First-principles data

crystal; symmetry; theory; remark; net magnetic moment [μB per atom]
Na4CdOF4; P42/m; r²SCAN; -; 0.00
NbSeO4; P21/c, #14; r2SCAN+rVV10; -; 0.00
NiAs-type NiTe; P63/mmc; r2SCAN+rVV10; the magnetic order is undecided; 0.00
In2WO3; R-3; r²SCAN; -; 0.00
CaGa5Si3; Cmcm; r²SCAN; -; 0.00
CdBe2O3; Imm2, #44; r²SCAN; -; 0.00
Ag3B2; P4/mmm, #123; r²SCAN; -; 0.00
CuAl2SiTe6; P21; r2SCAN+rVV10; -; 0.00
Ca6NbO8; Fm-3m, #225; r²SCAN; -; 0.00
Mg4(CN2)N2; Pnma, #62; r²SCAN; -; 0.00
Co2CuGe2; Pmma; r²SCAN; -; 0.18
Ta2ON2; Cmc21, #36; r2SCAN+rVV10; -; 0.00
NbCuAu3As3; P-6m2, #187; r2SCAN+rVV10; -; 0.00
ScAl(OH)2F4; Imma, #74; HSE06; -; 0.00
Y4Fe3CoB4; P-42m, #111; r²SCAN; the magnetic order is undecided; 0.42
BaTi2Se5; P-1; r²SCAN; -; 0.00
Pt2GaB2; Pmmn; r²SCAN; -; 0.00
Cu4MgO3; P-1, #2; r²SCAN; -; 0.00
Fe2AlSb; R-3m; r2SCAN+rVV10; the magnetic order is undecided; 1.21
Zr8NbPb3C6; P63/mcm, #193; r²SCAN; -; 0.00
TiTa3C4; Pm-3m, #221; r²SCAN; -; 0.00
RbNaCoMnSe3; Pccn, #56; r²SCAN; -; 0.00
NaWSi2; P4/nmm; r²SCAN; -; 0.00
Lu6Co19Ru4; F-43m, #216; r²SCAN; -; 1.19